Calculated properties

Crystal & Symmetry & System & Functional & Remark & Result \\
\hline
p(2×2) asymmetric-dimer reconstruction of clean Si(100) & - & Cl atom (bonded to Ta; Cl-Ta 2.25 Å; one of 2 alike) of intact adsorbed TaCl5, adsorbed at an areal density of 0.85/nm² & PBEsol ΔSCF on r²SCAN+rVV10 geometries & not checked against measurements; partly dissociated, with a bond stretched by over 18%; at best metastable, as a reacted form is lower; less sure, as electrons probably drifted into a level that the hole pulls down & Cl 2p3/2 chemical shift referenced to gas-phase TaCl$_{5}$, mean of 5 Cl bonded to Ta -1.41 eV \\
TiC & Fm$\bar{3}$m & potassium diffusion by exchange with a vacancy, substitutional on the Ti site, paired with V_Ti & DFT-r2SCAN & not checked against measurements & solute–vacancy binding enthalpy at 0 K (positive when the pair is bound) 4.58 eV \\
freestanding Hf$_{0.5}$Zr$_{0.5}$O$_{2}$ membrane with (100) faces and 6 cation layers, derived from the polar oIII polymorph (Pca2_1) & - & polar axis c, Hf and Zr in alternate planes, 1×2 cell, bare, doped with 1 La for Hf and 1 F for O per 51 Å² cell, dopants in the middle layers & PBEsol on r²SCAN+rVV10 geometries & not checked against measurements & E$_{sol}$(La), hexagonal La$_{2}$O$_{3}$ and HF consumed, monoclinic HfO$_{2}$ and H$_{2}$O released -0.246 eV per La \\
N-on-O substitutional defect near the amorphous SiO$_{2}$/amorphous InGaZnO$_{4}$ heterointerface & - & 3.0 Å into the a-InGaZnO$_{4}$ from interface 1 & HISS & one site in one model; a metastable level in HSE06; the same calculation in HSE06 missed its lab check & 0/-1 CTL referenced to the VBM of amorphous InGaZnO$_{4}$ 2.29 eV \\
ordinary Si-Si bond with an additional hydrogen atom close to the interface between SiO$_{2}$ and fully relaxed Si$_{0.5}$Ge$_{0.5}$(001) & - & distance from interface 2 into the Si$_{0.5}$Ge$_{0.5}$: 0.7 Å & DFT-HSE06 & one site in one model; not checked against measurements & H binding energy (positive if bound) relative to interstitial H 8.6 Å into Si$_{0.5}$Ge$_{0.5}$, Fermi level at the Si$_{0.5}$Ge$_{0.5}$ VBM 0.55 eV; energy gained by moving H from an interstitial site 8.6 Å into Si$_{0.5}$Ge$_{0.5}$ to the bound site, E$_{F}$ at the gap centre of Si$_{0.5}$Ge$_{0.5}$ 0.36 eV \\
F migration (outward) at Al$_{3}$Ti(110) (Al termination) & - & 1.4 F nm⁻², initial state: lowest-energy site 2.15–5 Å deep, final state: lowest-energy site ≤ 2.15 Å deep & rev-vdW-DF2 + harmonic transition-state theory & not checked against measurements; almost no barrier, so only a formal rate & log₁₀(k/s⁻¹) at 200 °C 12.6; log₁₀(k/s⁻¹) at 300 °C 12.7; log₁₀(k/s⁻¹) at 400 °C 12.7 \\
gas-phase dissociative ionization e⁻ + P(NEt2)2(OH) → P(NEt2)(OH)⁺ + NEt2 + 2 e⁻ & - & - & ωB97M-V//ωB97X-D3(BJ) & not checked against measurements & thermodynamic energy threshold E$_{thr}$ at 0 K 8.76 eV \\
gaseous HfF4(NMe3) & - & name: tetrafluoro(trimethylamine)hafnium & binary-encounter-Bethe (BEB) theory on G0W0 levels//ωB97X-D3(BJ) & not checked against measurements & Maxwellian-averaged ionization rate coefficient at an electron temperature of 2 eV 1.1e-16 m³/s; Maxwellian-averaged ionization rate coefficient at an electron temperature of 3 eV 1.5e-15 m³/s; Maxwellian-averaged ionization rate coefficient at an electron temperature of 5 eV 1.4e-14 m³/s; Maxwellian-averaged ionization rate coefficient at an electron temperature of 10 eV 9.5e-14 m³/s \\
gaseous YCl3(NMe3) & - & name: trichloro(trimethylamine)yttrium & ωB97M-V//ωB97X-D3(BJ) & not checked against measurements & ionization energy without geometry relaxation 10.85 eV; ionization energy (adiabatic, cation in loosely held pieces) 8.99 eV; EA (adiabatic) 0.23 eV; anion VDE 0.70 eV \\
β-Si3N4(0001) with 6.0 NH2 and 6.0 NH per nm² & - & C atom (in C4H10O2Sb; bonded to 3 H and C; one of 2 alike) of the adsorbed product of the step N-H* + Sb(OEt)3 → N-Sb(OEt)2* + EtOH, coverage 0.67 per nm² & HSE06 ΔSCF on r²SCAN+rVV10 geometries & not checked against measurements; the product may have lower forms; less sure, as electrons probably drifted into a level that the hole pulls down & core-level C 1s binding-energy shift (relative to C bonded to 3 H and C in gaseous Sb(OEt)3) -1.30 eV \\
a free-standing (011) film of 8 cation layers cut from polar orthorhombic (Pca21) ZrO2 & - & polar axis c, at -3% biaxial strain, bare & one-shot HSE06 on r²SCAN+rVV10 orbitals and geometries & not checked against measurements; it may have no barrier to the lower form; only metastable; the k-mesh can miss a band edge & bulk-referenced electron affinity (positive polarization face) 1.56 eV; E$_{ea}$ relative to the bulk conduction-band edge (negatively polarised face) 2.84 eV \\
decomposition of SiHCl$_{3}$* to SiHCl$_{2}$* + Cl* on the Ni/Si termination of NiSi(111) in the presence of preadsorbed nickel (7.8 atoms/nm²) & - & 1.16 nm² surface supercell & harmonic transition-state theory on rev-vdW-DF2 & this method missed its lab check on clean surfaces' barriers; only an estimate, as no saddle converged & log10 of the reaction probability per incident gas molecule at 300 °C 0.0 \\